{"formula": "Tl2GeBr3Cl2I", "sg": "Cm", "xc": "DFT (PBEsol)", "mean bond length between the Tl site and its 12 nearest neighbours [Å]": 3.624}
{"formula": "Mg2TlAl2", "sg": "P2/m", "xc": "DFT (PBEsol)", "mean bond length between the Tl site and its 12 nearest neighbours [Å]": 3.174}